DFT results

According to r2SCAN, Ti_Zn in ZnInGaO4 (zinc indium gallium oxide) (R3m) (ordered structure, +2 charge state) has an off-center displacement of Ti of 0.04 Å.

At the PBEsol on HSE06 geometries level, a Si dangling bond (backed by three N) (charge -1; 6.9 Å into the amorphous Si3N4 from the interface; nearest its centre are Si at 0.0 Å, N at 1.8 Å and N at 1.9 Å) in a stack of SiO2 with an underlying Si3N4 layer (remark: atoms' shifts narrowly missed their lab check; one small model of the interface) shows a defect-induced initial-state N 1s CLS of a single atom at 3.3 Å from the centre of the defect of -0.60 eV, a defect-induced initial-state Si 2p CLS of a single atom at 3.4 Å from the centre of the defect of -0.39 eV, a defect-induced initial-state Si 2p CLS of a single atom at 3.5 Å from the centre of the defect of -0.41 eV and a defect-induced ΔEB(N 1s) (initial state, averaged over 2 atoms 3.6 Å from the defect center) of -0.45 eV.

At the HSE06 at r2SCAN's lattice level, N_Si in beta-Si3N4 (charge -1, C1 symmetry, local vibrational mode: the highest of 2 found about its light atoms, mainly a stretch of N-N) (remark: the defect has a further local mode, which wasn't calculated; may lie within the host's longitudinal optical band) shows a ν_harm of 1249 cm-1.

At the PBEsol ΔSCF on r2SCAN+rVV10 geometries level, a C atom (in a molecule with no bond to the surface; bonded to O and 2 C) of intact adsorbed acetone on amorphous SiO2 with a surface OH density of 4.1 nm⁻² (surface coverage 0.69 nm⁻²) (remark: not checked against measurements; one small patch, and a learned potential made the glass; the surface is metastable, as it has a lower form; at best metastable, as a reacted form is lower; less sure, as electrons probably drifted into a level that the hole pulls down) shows a core-level C 1s binding-energy shift (relative to C bonded to O and 2 C in gaseous acetone) of 0.45 eV.

At the optB88-vdW//rev-vdW-DF2 level, N2* on NH-precovered Ru(0001), 5.9 NH nm⁻² (surface cell area 1.02 nm²) (remark: the same calculation in rev-vdW-DF2 missed its lab check on clean surfaces) shows a binding energy to the surface (negative if bound) of -0.83 eV and a weakening of adsorption relative to the clean surface (positive if weaker) of -0.10 eV.

According to PBEsol on r2SCAN geometries, the model's 17 O atoms bonded to four Al in the amorphous Al2O3 in a stack of a-Al2O3 between tungsten (110) contacts (remark: atoms' shifts narrowly missed their lab check; one small model of the interface; the stack has a lower, rebuilt form; the shift's zero is unsure by a few tenths of an eV) has an average initial-state contribution to the O 1s binding-energy shift, measured from the mean line 3 to 5.5 Å into the amorphous Al2O3 from the metal of 0.27 eV, a lower end of the range of initial-state O 1s XPS shifts relative to the mean line 3 to 5.5 Å away from the metal in amorphous Al2O3 of -0.50 eV and an upper end of the range of initial-state O 1s XPS shifts relative to the mean line 3 to 5.5 Å away from the metal in amorphous Al2O3 of 0.86 eV.

At the r2SCAN+rVV10 level, initially bare wurtzite ZnO(10-10), after adsorbing 8.9 HBr per nm² (1.34 nm² cell) (remark: a rebuilt layer, which a real surface needn't reach) shows a Q_Bader (mean, before modification) of surface Zn that ends up bonded to 1 added Br of 1.24 e, a q_Zn from Bader analysis, averaged over surface Zn with 1 bonded added Br, after modification of 1.25 e, a dbb(Zn–O), mean over intact back bonds, before modification, surface Zn bonded to 1 added Br of 1.888 Å and a mean interatomic distance along intact Zn–O back bonds in the modified surface, for surface Zn binding 1 added Br of 2.009 Å.

At the HSE06-D3(BJ)//r2SCAN+rVV10 level, the reaction PH2* → PH* + H* (decomposition of an adsorbed fragment; the group's H moves to a surface Si atom that is two bonds from its site, and its P atom bonds to a surface Si atom that is two bonds from its site) at the two atoms of one dimer (Si-PH2 and Si-H) on otherwise bare Si(001)-(2×1) (2.36 nm² surface cell) (remark: r2SCAN+rVV10 missed its lab check on barriers; a bare dimer is flat rather than buckled in some state; a spin crossing wasn't calculated; its electronic state is in doubt) shows a reverse activation energy of 1.39 eV.